{"formula": "Sn3Si5", "sg": "I-42m", "case": "Sb substituting for Sn (site 2 of 2), 1 in 15", "xc": "r2SCAN", "cell parameter a [Å]": 5.891, "c [Å]": 11.66, "mean dopant–neighbour distance over the 4 closest atoms [Å]": 2.660, "change in cell volume per atom [%]": 0.346}
{"formula": "rhombohedral Mo1 Ta7", "sg": "R-3m", "xc": "r2SCAN", "cell parameter a [Å]": 4.631, "c [Å]": 22.86, "density ρ [g cm⁻³]": 15.99, "mean nearest-neighbor separation [Å]": 2.810, "minimum distance between any two atoms [Å]": 2.796}
{"formula": "orthorhombic Mg2 S1 Se2 Zn1", "sg": "Cmc2_1", "case": "substitutional copper impurity at the zinc site, substituted fraction x = 1/8", "xc": "HSE06", "cell parameter a [Å]": 12.28, "length of lattice vector b [Å]": 7.105, "c [Å]": 6.602, "mean dopant–neighbour distance over the 4 closest atoms [Å]": 2.389, "change in cell volume per atom [%]": -0.173}
{"formula": "rhombohedral As4 Se3", "sg": "R-3m", "case": "substitutional lead impurity at the arsenic site (3-fold site), substituted fraction x = 1/28", "xc": "rVV10", "cell parameter a [Å]": 3.882, "c [Å]": 39.27, "mean dopant–neighbour distance over the 3 closest atoms [Å]": 2.876, "change in cell volume per atom [%]": 1.545}
{"formula": "monoclinic Ag2 Cs1 Hf1 Rb1 Se4", "sg": "P2", "case": "substitutional scandium impurity at the hafnium site, substituted fraction x = 1/4", "xc": "r2SCAN", "cell parameter a [Å]": 6.299, "length of lattice vector b [Å]": 6.284, "c [Å]": 7.710, "mean dopant–neighbour distance over the 4 closest atoms [Å]": 2.567, "change in cell volume per atom [%]": -0.266}
{"formula": "fergusonite LuNbO4", "case": "substitutional strontium impurity at the lutetium site, substituted fraction x = 1/4", "xc": "r2SCAN", "cell parameter a [Å]": 7.471, "length of lattice vector b [Å]": 10.96, "c [Å]": 5.264, "mean dopant–neighbour distance over the 8 closest atoms [Å]": 2.499, "change in cell volume per atom [%]": 4.269}
{"formula": "pyrochlore Bi2Pt2O7", "case": "substitutional aluminum impurity at the platinum site, substituted fraction x = 1/8", "xc": "r2SCAN", "cell parameter a [Å]": 10.37, "mean dopant–neighbour distance over the 6 closest atoms [Å]": 1.957, "change in cell volume per atom [%]": -1.451}
{"formula": "monoclinic Bi2 Cs3", "sg": "C2/c", "case": "substitutional tin impurity at the bismuth site, 25% Sn-doped", "xc": "r2SCAN", "cell parameter a [Å]": 10.33, "length of lattice vector b [Å]": 10.35, "c [Å]": 10.34, "mean dopant–nearest-neighbour distance [Å]": 2.791, "change in cell volume per atom [%]": 0.359}
{"formula": "orthorhombic Pt13 Rh3", "sg": "Amm2", "xc": "r2SCAN", "cell parameter a [Å]": 7.838, "length of lattice vector b [Å]": 7.844, "c [Å]": 7.832}
{"formula": "trigonal Au2 Ca1 Sr1 Zn2", "sg": "P-3m1", "xc": "r2SCAN", "cell parameter a [Å]": 4.524, "c [Å]": 7.898, "density ρ [g cm⁻³]": 7.738, "mean nearest-neighbor separation [Å]": 2.833, "minimum distance between any two atoms [Å]": 2.612}
{"formula": "monoclinic Cu1 Se2 Y1", "sg": "P2_1/c", "xc": "r2SCAN", "cell parameter a [Å]": 6.621, "length of lattice vector b [Å]": 7.291, "c [Å]": 7.055}
{"formula": "cubic Cs2 F6 Ge1", "sg": "Fm-3m", "xc": "r2SCAN", "cell parameter a [Å]": 8.967, "experiment": "a = 9.01 Å (K2PtCl6 type (J1_1))"}
{"formula": "RuCoCu2", "sg": "P4/mmm", "xc": "PBEsol", "cell parameter a [Å]": 2.493, "c [Å]": 7.600, "density ρ [g cm⁻³]": 10.10, "mean nearest-neighbor separation [Å]": 2.493, "minimum distance between any two atoms [Å]": 2.493}
{"formula": "hexagonal Bi1 Pd2", "sg": "P-62m", "xc": "r2SCAN", "cell parameter a [Å]": 7.718, "c [Å]": 3.282}
{"formula": "tetragonal Ca2 Cu4 P1 Si3", "sg": "P4mm", "xc": "r2SCAN", "cell parameter a [Å]": 4.002, "c [Å]": 9.886}
{"formula": "monoclinic Al1 Ga1 N4 Sc2", "sg": "C2/m", "xc": "r2SCAN", "cell parameter a [Å]": 10.02, "length of lattice vector b [Å]": 3.075, "c [Å]": 5.326}
{"formula": "trigonal Cl6 Pb1 Rb1 Sb1", "sg": "P312", "xc": "r2SCAN", "cell parameter a [Å]": 7.268, "c [Å]": 6.987}
{"formula": "tetragonal Ba1 S4 Sr3", "sg": "P4/mmm", "xc": "HSE06", "cell parameter a [Å]": 4.346, "c [Å]": 12.26, "density ρ [g cm⁻³]": 3.788, "mean nearest-neighbor separation [Å]": 3.014, "minimum distance between any two atoms [Å]": 2.981}
{"formula": "In7P5Sb2", "sg": "P1", "case": "Ru substituting for In (site 1 of 7), 1 in 14", "xc": "r2SCAN", "cell parameter a [Å]": 4.295, "length of lattice vector b [Å]": 7.374, "c [Å]": 12.75, "mean dopant–neighbour distance over the 4 closest atoms [Å]": 2.401, "change in cell volume per atom [%]": -2.561}
{"formula": "monoclinic In3 Mg2 Pd2", "sg": "C2/m", "xc": "r2SCAN", "cell parameter a [Å]": 9.721, "length of lattice vector b [Å]": 4.354, "c [Å]": 7.111, "density ρ [g cm⁻³]": 7.082, "mean nearest-neighbor separation [Å]": 2.732, "lattice angle β of the conventional cell [deg]": 109.3}
{"formula": "hexagonal Cr1 Rh2", "sg": "P-62m", "xc": "r2SCAN", "cell parameter a [Å]": 7.096, "c [Å]": 2.678, "density ρ [g cm⁻³]": 10.99, "mean nearest-neighbor separation [Å]": 2.525, "minimum distance between any two atoms [Å]": 2.501}
{"formula": "purple plague (AuAl2)", "sg": "Fm-3m", "case": "substitutional vanadium impurity at the gold site, substituted fraction x = 1/8", "xc": "r2SCAN", "cell parameter a [Å]": 6.023, "mean dopant–neighbour distance over the 8 closest atoms [Å]": 2.552, "change in cell volume per atom [%]": 0.781}
{"formula": "Sn2SSe3", "sg": "R-3m", "xc": "HSE06+D3", "cell parameter a [Å]": 7.540, "c [Å]": 19.31, "density ρ [g cm⁻³]": 5.306, "mean nearest-neighbor separation [Å]": 2.643, "mean layer spacing [Å]": 6.438}
{"formula": "orthorhombic O5 Ta2", "sg": "Pmmn", "case": "substitutional zirconium impurity at the tantalum site, 25% Zr-doped", "xc": "r2SCAN", "cell parameter a [Å]": 3.874, "length of lattice vector b [Å]": 13.26, "c [Å]": 3.890, "mean dopant–neighbour distance over the 6 closest atoms [Å]": 2.091, "change in cell volume per atom [%]": 3.369}
{"formula": "monoclinic Al1 Ca4 Sn3", "sg": "C2/c", "case": "substitutional zirconium impurity at the calcium site, substituted fraction x = 1/16", "xc": "r2SCAN", "cell parameter a [Å]": 13.46, "length of lattice vector b [Å]": 12.17, "c [Å]": 5.945, "mean dopant–neighbour distance over the 15 closest atoms [Å]": 3.492, "change in cell volume per atom [%]": -1.559}
{"formula": "rhombohedral Ca1 In8 Y3", "sg": "R3m", "xc": "r2SCAN", "cell parameter a [Å]": 6.010, "c [Å]": 29.30, "density ρ [g cm⁻³]": 6.658, "mean nearest-neighbor separation [Å]": 3.157, "average distance between Y and its 16 nearest neighbours [Å]": 3.554}
{"formula": "tetragonal Ni1 Ru2 Sc3", "sg": "P4/mmm", "xc": "r2SCAN", "cell parameter a [Å]": 3.203, "c [Å]": 9.390}
{"formula": "Cu6SnO8", "sg": "Fm-3m", "xc": "r2SCAN", "cell parameter a [Å]": 9.132}
{"formula": "trigonal Al2 Hf2 Ni3 Pd1", "sg": "P3m1", "xc": "r2SCAN", "cell parameter a [Å]": 4.100, "c [Å]": 8.179, "density ρ [g cm⁻³]": 9.672, "mean nearest-neighbor separation [Å]": 2.505, "minimum distance between any two atoms [Å]": 2.442}
{"formula": "kotulskite (PdTe)", "sg": "P6_3/mmc", "case": "substitutional germanium impurity at the tellurium site, substituted fraction x = 1/16", "xc": "r2SCAN", "cell parameter a [Å]": 4.158, "c [Å]": 5.735, "mean dopant–neighbour distance over the 6 closest atoms [Å]": 2.648, "change in cell volume per atom [%]": -1.193}
{"formula": "rhombohedral Mn1 Na2 O6 Te1", "sg": "R3", "case": "substitutional nitrogen impurity at the oxygen site (3-fold site), substituted fraction x = 1/24", "xc": "r2SCAN", "remark": "doubtful", "cell parameter a [Å]": 5.118, "c [Å]": 15.89, "mean dopant–neighbour distance over the 2 closest atoms [Å]": 1.936, "change in cell volume per atom [%]": 0.479}
{"formula": "triclinic F3 Ge3 O4 P1", "sg": "P1", "xc": "PBEsol", "cell parameter a [Å]": 4.565, "length of lattice vector b [Å]": 6.872, "c [Å]": 6.951}